Computed values

At the scalar-relativistic r2SCAN level, an isolated pair of neutral P and Ta atoms (lowest electronic state found, relative to the separate atoms) (remark: not checked against measurements) shows an interatomic potential energy U(r) at r = 0.6 Å of 835.2 eV, an interatomic potential energy U(r) at r = 0.7 Å of 490.7 eV and an interatomic potential energy U(r) at r = 0.8 Å of 303.8 eV.

According to scalar-relativistic ωB97M-V, an isolated pair of neutral N and Bi atoms (lowest electronic state found, relative to the separate atoms) (remark: not checked against measurements) has an interatomic potential energy U(r) at r = 0.5 Å of 952.2 eV, an interatomic potential energy U(r) at r = 0.6 Å of 538.2 eV and an interatomic potential energy U(r) at r = 0.7 Å of 317.2 eV.

At the scalar-relativistic Hartree-Fock level, a pair of neutral Si and Hf atoms in vacuum (lowest electronic state found, relative to the separated-atom limit) (remark: not checked against measurements; lacks spin-orbit coupling, which matters here) shows an interatomic potential energy U(r) at r = 0.9 Å of 188.3 eV, an interatomic potential energy U(r) at r = 1 Å of 122.3 eV, an interatomic potential energy U(r) at r = 1.1 Å of 79.25 eV, an interatomic potential energy U(r) at r = 1.2 Å of 51.53 eV, an interatomic potential energy U(r) at r = 1.3 Å of 33.97 eV and an interatomic potential energy U(r) at r = 1.4 Å of 22.77 eV.

According to scalar-relativistic ωB97M-V, a pair of neutral Sc and Mn atoms in vacuum (lowest electronic state found, relative to the separated-atom limit) (remark: not checked against measurements) has an interatomic potential energy U(r) at r = 1.1 Å of 34.41 eV, an interatomic potential energy U(r) at r = 1.2 Å of 20.51 eV, an interatomic potential energy U(r) at r = 1.3 Å of 12.18 eV, an interatomic potential energy U(r) at r = 1.4 Å of 7.082 eV, an interatomic potential energy U(r) at r = 1.5 Å of 4.346 eV and an interatomic potential energy U(r) at r = 1.6 Å of 2.893 eV.

At the scalar-relativistic r2SCAN level, a pair of neutral He and Ta atoms in vacuum (lowest electronic state found, relative to the separated-atom limit) (remark: not checked against measurements) shows an interatomic potential energy U(r) at r = 0.1 Å of 9053.9 eV, an interatomic potential energy U(r) at r = 0.125 Å of 6197.4 eV, an interatomic potential energy U(r) at r = 0.15 Å of 4438.7 eV, an interatomic potential energy U(r) at r = 0.2 Å of 2464.8 eV, an interatomic potential energy U(r) at r = 0.25 Å of 1491.1 eV and an interatomic potential energy U(r) at r = 0.3 Å of 969.8 eV.

According to scalar-relativistic Hartree-Fock, a pair of neutral Cr and Xe atoms in vacuum (lowest electronic state found, relative to the separated-atom limit) (remark: not checked against measurements) has an interatomic potential energy U(r) at r = 2.2 Å of 2.883 eV, an interatomic potential energy U(r) at r = 2.4 Å of 1.594 eV, an interatomic potential energy U(r) at r = 2.6 Å of 0.943 eV, an interatomic potential energy U(r) at r = 2.8 Å of 0.597 eV, an interatomic potential energy U(r) at r = 3 Å of 0.399 eV and an interatomic potential energy U(r) at r = 3.25 Å of 0.252 eV.

At the scalar-relativistic CCSD(T) level, a pair of neutral Cu and La atoms in vacuum (lowest electronic state found, relative to the separated-atom limit) (remark: not checked against measurements; less sure, as one determinant describes the pair poorly) shows an interatomic potential energy U(r) at r = 1.2 Å of 60.60 eV, an interatomic potential energy U(r) at r = 1.3 Å of 38.56 eV, an interatomic potential energy U(r) at r = 1.4 Å of 24.41 eV, an interatomic potential energy U(r) at r = 1.5 Å of 15.26 eV, an interatomic potential energy U(r) at r = 1.6 Å of 9.339 eV and an interatomic potential energy U(r) at r = 1.8 Å of 3.071 eV.

According to scalar-relativistic CCSD(T), a pair of neutral K and W atoms in vacuum (lowest electronic state found, relative to the separated-atom limit) (remark: not checked against measurements; lacks spin-orbit coupling, which matters here; less sure, as one determinant describes the pair poorly) has an interatomic potential energy U(r) at r = 2.2 Å of 0.986 eV, an interatomic potential energy U(r) at r = 2.4 Å of -0.025 eV, an interatomic potential energy U(r) at r = 2.6 Å of -0.647 eV and an interatomic potential energy U(r) at r = 2.8 Å of -0.998 eV.

According to scalar-relativistic MP2, an isolated pair of neutral O and Ta atoms (lowest electronic state found, relative to the separate atoms) (remark: not checked against measurements) has an interatomic potential energy U(r) at r = 0.2 Å of 9166.0 eV, an interatomic potential energy U(r) at r = 0.25 Å of 5599.0 eV, an interatomic potential energy U(r) at r = 0.3 Å of 3632.9 eV, an interatomic potential energy U(r) at r = 0.35 Å of 2422.0 eV, an interatomic potential energy U(r) at r = 0.4 Å of 1660.9 eV and an interatomic potential energy U(r) at r = 0.45 Å of 1174.2 eV.

At the scalar-relativistic PBE0 level, a pair of neutral S and Cd atoms in vacuum (lowest electronic state found, relative to the separated-atom limit) (remark: not checked against measurements) shows an interatomic potential energy U(r) at r = 2 Å of -0.521 eV and an interatomic potential energy U(r) at r = 2.2 Å of -1.079 eV.

According to scalar-relativistic MP2, a pair of neutral Cr and Cu atoms in vacuum (lowest electronic state found, relative to the separated-atom limit) (remark: not checked against measurements; less sure, as one determinant describes the pair poorly) has an interatomic potential energy U(r) at r = 1 Å of 74.76 eV, an interatomic potential energy U(r) at r = 1.1 Å of 46.40 eV, an interatomic potential energy U(r) at r = 1.4 Å of 12.01 eV and an interatomic potential energy U(r) at r = 1.6 Å of 4.635 eV.

According to scalar-relativistic r2SCAN, a pair of neutral B and Br atoms in vacuum (lowest electronic state found, relative to the separated-atom limit) (remark: not checked against measurements) has an interatomic potential energy U(r) at r = 0.4 Å of 755.9 eV, an interatomic potential energy U(r) at r = 0.45 Å of 545.6 eV, an interatomic potential energy U(r) at r = 0.5 Å of 401.6 eV, an interatomic potential energy U(r) at r = 0.6 Å of 231.6 eV, an interatomic potential energy U(r) at r = 0.7 Å of 143.3 eV and an interatomic potential energy U(r) at r = 0.8 Å of 91.58 eV.

According to scalar-relativistic CCSD(T), a pair of neutral Nb and Ba atoms in vacuum (lowest electronic state found, relative to the separated-atom limit) (remark: not checked against measurements; less sure, as one determinant describes the pair poorly) has an interatomic potential energy U(r) at r = 0.8 Å of 649.8 eV, an interatomic potential energy U(r) at r = 2.4 Å of -0.414 eV and an interatomic potential energy U(r) at r = 2.6 Å of -0.923 eV.

According to scalar-relativistic PBE0, a pair of neutral Ne and Hg atoms in vacuum (lowest electronic state found, relative to the separated-atom limit) (remark: not checked against measurements) has an interatomic potential energy U(r) at r = 1.2 Å of 43.89 eV, an interatomic potential energy U(r) at r = 1.3 Å of 28.74 eV, an interatomic potential energy U(r) at r = 1.4 Å of 18.98 eV, an interatomic potential energy U(r) at r = 1.5 Å of 12.67 eV, an interatomic potential energy U(r) at r = 1.6 Å of 8.558 eV and an interatomic potential energy U(r) at r = 1.8 Å of 4.033 eV.

At the scalar-relativistic PBE0 level, an isolated pair of neutral Ar and Co atoms (lowest electronic state found, relative to the separate atoms) (remark: not checked against measurements) shows an interatomic potential energy U(r) at r = 0.5 Å of 934.3 eV, an interatomic potential energy U(r) at r = 0.6 Å of 522.9 eV, an interatomic potential energy U(r) at r = 0.7 Å of 285.7 eV, an interatomic potential energy U(r) at r = 0.8 Å of 164.1 eV, an interatomic potential energy U(r) at r = 0.9 Å of 100.5 eV and an interatomic potential energy U(r) at r = 1 Å of 65.08 eV.

At the scalar-relativistic Hartree-Fock level, a pair of neutral Cu and Hf atoms in vacuum (lowest electronic state found, relative to the separated-atom limit) (remark: not checked against measurements; lacks spin-orbit coupling, which matters here) shows an interatomic potential energy U(r) at r = 1.6 Å of 10.50 eV, an interatomic potential energy U(r) at r = 1.8 Å of 5.273 eV, an interatomic potential energy U(r) at r = 2 Å of 2.637 eV and an interatomic potential energy U(r) at r = 2.2 Å of 1.175 eV.

At the scalar-relativistic MP2 level, a pair of neutral K and Hf atoms in vacuum (lowest electronic state found, relative to the separated-atom limit) (remark: not checked against measurements; lacks spin-orbit coupling, which matters here) shows an interatomic potential energy U(r) at r = 1 Å of 141.0 eV, an interatomic potential energy U(r) at r = 1.1 Å of 92.90 eV, an interatomic potential energy U(r) at r = 1.2 Å of 62.81 eV, an interatomic potential energy U(r) at r = 1.3 Å of 43.09 eV, an interatomic potential energy U(r) at r = 1.4 Å of 29.94 eV and an interatomic potential energy U(r) at r = 1.5 Å of 20.77 eV.

At the scalar-relativistic Hartree-Fock level, a pair of neutral C and Ag atoms in vacuum (lowest electronic state found, relative to the separated-atom limit) (remark: not checked against measurements) shows an interatomic potential energy U(r) at r = 1 Å of 39.30 eV, an interatomic potential energy U(r) at r = 1.1 Å of 24.63 eV, an interatomic potential energy U(r) at r = 1.2 Å of 15.61 eV, an interatomic potential energy U(r) at r = 1.3 Å of 9.892 eV, an interatomic potential energy U(r) at r = 1.4 Å of 6.172 eV and an interatomic potential energy U(r) at r = 1.5 Å of 3.674 eV.

At the scalar-relativistic LDA level, a pair of neutral F and S atoms in vacuum (lowest electronic state found, relative to the separated-atom limit) (remark: not checked against measurements) shows an interatomic potential energy U(r) at r = 0.8 Å of 69.39 eV, an interatomic potential energy U(r) at r = 0.9 Å of 35.74 eV, an interatomic potential energy U(r) at r = 1 Å of 16.94 eV, an interatomic potential energy U(r) at r = 1.1 Å of 6.416 eV, an interatomic potential energy U(r) at r = 1.2 Å of 0.560 eV and an interatomic potential energy U(r) at r = 1.3 Å of -2.618 eV.

According to scalar-relativistic LDA, a pair of neutral Ca and Tl atoms in vacuum (lowest electronic state found, relative to the separated-atom limit) (remark: not checked against measurements; lacks spin-orbit coupling, which matters here) has an interatomic potential energy U(r) at r = 2.8 Å of -0.804 eV.

According to scalar-relativistic LDA, a pair of neutral O and Ba atoms in vacuum (lowest electronic state found, relative to the separated-atom limit) (remark: not checked against measurements) has an interatomic potential energy U(r) at r = 0.2 Å of 8048.0 eV, an interatomic potential energy U(r) at r = 0.25 Å of 4948.2 eV, an interatomic potential energy U(r) at r = 0.3 Å of 3266.2 eV, an interatomic potential energy U(r) at r = 0.35 Å of 2273.1 eV, an interatomic potential energy U(r) at r = 0.4 Å of 1623.8 eV and an interatomic potential energy U(r) at r = 0.45 Å of 1173.4 eV.

At the scalar-relativistic Hartree-Fock level, a pair of neutral F and Ba atoms in vacuum (lowest electronic state found, relative to the separated-atom limit) (remark: not checked against measurements) shows an interatomic potential energy U(r) at r = 1.8 Å of -2.745 eV.

At the scalar-relativistic Hartree-Fock level, a pair of neutral H and Au atoms in vacuum (lowest electronic state found, relative to the separated-atom limit) (remark: not checked against measurements) shows an interatomic potential energy U(r) at r = 0.07 Å of 8519.9 eV, an interatomic potential energy U(r) at r = 0.1 Å of 4845.3 eV, an interatomic potential energy U(r) at r = 0.125 Å of 3307.4 eV, an interatomic potential energy U(r) at r = 0.15 Å of 2358.1 eV, an interatomic potential energy U(r) at r = 0.2 Å of 1306.8 eV and an interatomic potential energy U(r) at r = 0.25 Å of 798.5 eV.

At the scalar-relativistic PBE0 level, an isolated pair of neutral Ne and Sc atoms (lowest electronic state found, relative to the separate atoms) (remark: not checked against measurements) shows an interatomic potential energy U(r) at r = 0.125 Å of 10495.7 eV, an interatomic potential energy U(r) at r = 0.15 Å of 7669.8 eV, an interatomic potential energy U(r) at r = 0.2 Å of 4431.1 eV, an interatomic potential energy U(r) at r = 0.25 Å of 2768.6 eV, an interatomic potential energy U(r) at r = 0.3 Å of 1851.4 eV and an interatomic potential energy U(r) at r = 0.35 Å of 1312.0 eV.

According to scalar-relativistic LDA, a pair of neutral Ar and Te atoms in vacuum (lowest electronic state found, relative to the separated-atom limit) (remark: not checked against measurements) has an interatomic potential energy U(r) at r = 0.6 Å of 980.3 eV, an interatomic potential energy U(r) at r = 0.7 Å of 584.9 eV, an interatomic potential energy U(r) at r = 0.8 Å of 368.4 eV, an interatomic potential energy U(r) at r = 0.9 Å of 244.3 eV, an interatomic potential energy U(r) at r = 1 Å of 165.7 eV and an interatomic potential energy U(r) at r = 1.1 Å of 113.6 eV.

At the scalar-relativistic r2SCAN level, a pair of neutral F and Sr atoms in vacuum (lowest electronic state found, relative to the separated-atom limit) (remark: not checked against measurements) shows an interatomic potential energy U(r) at r = 0.15 Å of 11265.7 eV, an interatomic potential energy U(r) at r = 0.2 Å of 6607.2 eV, an interatomic potential energy U(r) at r = 0.25 Å of 4191.8 eV, an interatomic potential energy U(r) at r = 0.3 Å of 2755.3 eV, an interatomic potential energy U(r) at r = 0.35 Å of 1876.2 eV and an interatomic potential energy U(r) at r = 0.4 Å of 1322.0 eV.

At the scalar-relativistic ωB97M-V level, a pair of neutral Fe and I atoms in vacuum (lowest electronic state found, relative to the separated-atom limit) (remark: not checked against measurements) shows an interatomic potential energy U(r) at r = 2.2 Å of -2.126 eV.

At the scalar-relativistic r2SCAN level, a pair of neutral Y and Ba atoms in vacuum (lowest electronic state found, relative to the separated-atom limit) (remark: not checked against measurements) shows an interatomic potential energy U(r) at r = 1.4 Å of 62.88 eV, an interatomic potential energy U(r) at r = 1.5 Å of 43.81 eV, an interatomic potential energy U(r) at r = 1.6 Å of 30.42 eV, an interatomic potential energy U(r) at r = 1.8 Å of 14.22 eV, an interatomic potential energy U(r) at r = 2 Å of 6.252 eV and an interatomic potential energy U(r) at r = 2.2 Å of 2.459 eV.

According to scalar-relativistic Hartree-Fock, a pair of neutral Ar and K atoms in vacuum (lowest electronic state found, relative to the separated-atom limit) (remark: not checked against measurements) has an interatomic potential energy U(r) at r = 1.6 Å of 16.66 eV, an interatomic potential energy U(r) at r = 1.8 Å of 8.782 eV, an interatomic potential energy U(r) at r = 2 Å of 4.531 eV, an interatomic potential energy U(r) at r = 2.2 Å of 2.325 eV, an interatomic potential energy U(r) at r = 2.4 Å of 1.211 eV and an interatomic potential energy U(r) at r = 2.6 Å of 0.657 eV.

According to scalar-relativistic r2SCAN, a pair of neutral N and Cu atoms in vacuum (lowest electronic state found, relative to the separated-atom limit) (remark: not checked against measurements) has an interatomic potential energy U(r) at r = 0.9 Å of 39.88 eV, an interatomic potential energy U(r) at r = 1 Å of 23.11 eV, an interatomic potential energy U(r) at r = 1.1 Å of 12.53 eV, an interatomic potential energy U(r) at r = 1.2 Å of 5.953 eV, an interatomic potential energy U(r) at r = 1.3 Å of 1.989 eV and an interatomic potential energy U(r) at r = 1.4 Å of -0.299 eV.

According to scalar-relativistic r2SCAN, a pair of neutral Be and C atoms in vacuum (lowest electronic state found, relative to the separated-atom limit) (remark: not checked against measurements) has an interatomic potential energy U(r) at r = 0.25 Å of 424.7 eV, an interatomic potential energy U(r) at r = 0.3 Å of 283.3 eV, an interatomic potential energy U(r) at r = 0.35 Å of 195.5 eV, an interatomic potential energy U(r) at r = 0.4 Å of 139.4 eV, an interatomic potential energy U(r) at r = 0.45 Å of 102.5 eV and an interatomic potential energy U(r) at r = 0.5 Å of 77.64 eV.

According to scalar-relativistic ωB97M-V, a pair of neutral Fe and Ge atoms in vacuum (lowest electronic state found, relative to the separated-atom limit) (remark: not checked against measurements) has an interatomic potential energy U(r) at r = 2 Å of -1.071 eV.